First-principles data

Q: What does r2SCAN give for ordered Mg0.75Zn0.25Se0.5S0.5 (space group No. 8)?
A: The ΔE_mix vs. Cm Mg3ZnSe4 and Cm Mg3ZnS4 is 9.409 meV per atom.

Q: What does r2SCAN give for ordered Mg0.75Zn0.25Se0.75S0.25 (space group No. 8)?
A: The ΔE_mix vs. Cm Mg3ZnSe4 and Cm Mg3ZnS4 is 7.559 meV per atom.